{"formula": "Li₂YScS₄", "sg": "P2/m", "xc": "r2SCAN", "static permittivity": 20.6}
{"formula": "Ca₂LaTaO₆", "sg": "C2/m", "xc": "HSE06", "energy of formation [eV per atom]": -3.17}
{"formula": "LiFeO2", "sg": "P2/c", "xc": "HSE06", "net moment [μB per atom]": 0.00}
{"formula": "K3NaN4Cl2", "sg": "Cm", "xc": "r2SCAN", "mean distance from K to its 8 nearest neighbours [Å]": 2.981, "mean distance from Na to its 8 nearest neighbours [Å]": 2.824}